Calculated properties

Formula, System, Functional, Remark, Result
α-cristobalite SiO2 cut along the (101) plane and hydroxylated to 4.9 Q³ Si–OH groups per nm², "etch step (*O)Si(OH)3 + HCOOH(g) → *OH + Si(OCHO)(OH)3(g) (HCOOH breaking the last Si-O back bond; once the site has reacted with 2 H2O), periodic slab with a lateral area of 1.63 nm²", r²SCAN+rVV10, -, "calculated gap between the highest occupied and lowest unoccupied levels of the thin slab before reaction, including surface states 6.64 eV; calculated band gap of the thin slab at the transition state, including surface states 6.01 eV; calculated E_LUMO − E_HOMO of the reacted thin slab (surface states counted, any gas product removed) 6.47 eV"
(2×1) Si(100) with one fluorine atom chemisorbed on each atom of the surface dimers, "etch step (*Si)2(*SiF)Si• + CF3I(g) → (*Si)2(*SiF)SiI + CF3(g) (the dangling bond taking I from CF3I), periodic slab with a lateral area of 1.18 nm²", HSE06-D3(BJ)//r²SCAN+rVV10, "its k-points omit Γ, so the gap may be too wide", "calculated gap between the highest occupied and lowest unoccupied levels of the thin slab before reaction, including surface states 1.44 eV; pre-reaction highest occupied energy level of the slab with respect to vacuum -6.73 eV; lowest unoccupied level of the slab relative to the vacuum level before reaction -5.29 eV; calculated E_LUMO − E_HOMO of the reacted thin slab (surface states counted, any gas product removed) 1.89 eV; highest occupied eigenvalue of the reacted slab, referenced to the vacuum level, with no gas-phase products present -6.89 eV; position of the slab's lowest empty electronic level after the step and loss of any gaseous product (vacuum level set to zero) -5.00 eV"